DFT results

Within r2SCAN meta-GGA, an O atom (bonded to 2 Ga and 1 Zn at 1.81 to 1.97 Å) in InGaZnO4 quenched into the amorphous state at 270 K ps⁻¹ (pristine structure from quench run 6) (remark: such values missed their lab check; a learned potential made the glass) is found to have a quadrupole coupling C_Q of ¹⁷O of 5.26 MHz and a field-gradient asymmetry η of 0.32.